Ca2VO4 (Fd-3m) by HSE06 with independent particles, at long wavelengths => static birefringence Δn (HSE06, IPA) 0.005, independent-particle refractive index n(λ → ∞) from the HSE06 band structure 1.89
RbZnScTe3 (Cmcm) by HSE06 with independent particles, at long wavelengths => static birefringence Δn (HSE06, IPA) 0.241, independent-particle refractive index n(λ → ∞) from the HSE06 band structure 2.62
KSc2F7 (Cmmm) by HSE06 with independent particles, at long wavelengths => static birefringence Δn (HSE06, IPA) 0.018, independent-particle refractive index n(λ → ∞) from the HSE06 band structure 1.47
Ca2Mn3O8 (C2/m) by HSE06 with independent particles, at long wavelengths => static birefringence Δn (HSE06, IPA) 0.153, independent-particle refractive index n(λ → ∞) from the HSE06 band structure 2.16
pyrochlore Bi2Sn2O7 (Fd-3m) by HSE06 with independent particles, at long wavelengths => static birefringence Δn (HSE06, IPA) 0.000, independent-particle refractive index n(λ → ∞) from the HSE06 band structure 2.19
RbSm2CuSe4 (Cmcm) by HSE06 with independent particles, at long wavelengths => static birefringence Δn (HSE06, IPA) 0.096, independent-particle refractive index n(λ → ∞) from the HSE06 band structure 2.45
rock-salt strontium oxide (Fm-3m) by HSE06 with independent particles, at long wavelengths => static birefringence Δn (HSE06, IPA) 0.000, independent-particle refractive index n(λ → ∞) from the HSE06 band structure 1.80; vs observed: refractive index 1.871 (at 589 nm)
CsCu3O2 (P-3m1) by HSE06 with independent particles, at long wavelengths => static birefringence Δn (HSE06, IPA) 0.242, independent-particle refractive index n(λ → ∞) from the HSE06 band structure 1.95
Cu2CdSiTeSe3 (Cm) by HSE06 with independent particles, at long wavelengths => static birefringence Δn (HSE06, IPA) 0.068, independent-particle refractive index n(λ → ∞) from the HSE06 band structure 2.71
Sr8Sb4OF2 (I4/mmm) by HSE06 with independent particles, at long wavelengths => static birefringence Δn (HSE06, IPA) 0.083, independent-particle refractive index n(λ → ∞) from the HSE06 band structure 2.59
NaZn2InTe4 (I-42m) by HSE06 with independent particles, at long wavelengths => static birefringence Δn (HSE06, IPA) 0.031, independent-particle refractive index n(λ → ∞) from the HSE06 band structure 2.55
In2Se2S (I41md) by HSE06 with independent particles, at long wavelengths => static birefringence Δn (HSE06, IPA) 0.020, independent-particle refractive index n(λ → ∞) from the HSE06 band structure 2.24
AlGeO3 (P-31m) by HSE06 with independent particles, at long wavelengths => static birefringence Δn (HSE06, IPA) 0.035, independent-particle refractive index n(λ → ∞) from the HSE06 band structure 1.76
LiCuO (I4/mmm) by HSE06 with independent particles, at long wavelengths => static birefringence Δn (HSE06, IPA) 0.049, independent-particle refractive index n(λ → ∞) from the HSE06 band structure 2.10
LiMnVF6 (P4_2nm) by HSE06 with independent particles, at long wavelengths => static birefringence Δn (HSE06, IPA) 0.019, independent-particle refractive index n(λ → ∞) from the HSE06 band structure 1.49
CaMnPF (P4/nmm) by HSE06 with independent particles, at long wavelengths => static birefringence Δn (HSE06, IPA) 0.302, independent-particle refractive index n(λ → ∞) from the HSE06 band structure 2.56
PbGa2O4 (Ama2) by HSE06 with independent particles, at long wavelengths => static birefringence Δn (HSE06, IPA) 0.020, independent-particle refractive index n(λ → ∞) from the HSE06 band structure 1.89
CaMn2F10 (C2) by HSE06 with independent particles, at long wavelengths => static birefringence Δn (HSE06, IPA) 0.106, independent-particle refractive index n(λ → ∞) from the HSE06 band structure 1.54
KCuO (I4/mmm) by HSE06 with independent particles, at long wavelengths => static birefringence Δn (HSE06, IPA) 0.093, independent-particle refractive index n(λ → ∞) from the HSE06 band structure 1.82
Ga2GeTe (I-42d) by HSE06 with independent particles, at long wavelengths => static birefringence Δn (HSE06, IPA) 0.019, independent-particle refractive index n(λ → ∞) from the HSE06 band structure 3.38
Cu2SiSe3 (Cc) by HSE06 with independent particles, at long wavelengths => static birefringence Δn (HSE06, IPA) 0.072, independent-particle refractive index n(λ → ∞) from the HSE06 band structure 2.78
Cs2TlMoF6 (Fm-3m) by HSE06 with independent particles, at long wavelengths => static birefringence Δn (HSE06, IPA) 0.000, independent-particle refractive index n(λ → ∞) from the HSE06 band structure 1.62
Rb2NaMoCl6 (Fm-3m) by HSE06 with independent particles, at long wavelengths => static birefringence Δn (HSE06, IPA) 0.002, independent-particle refractive index n(λ → ∞) from the HSE06 band structure 1.70
Cs2CrF5 (P4/mmm) by HSE06 with independent particles, at long wavelengths => static birefringence Δn (HSE06, IPA) 0.012, independent-particle refractive index n(λ → ∞) from the HSE06 band structure 1.47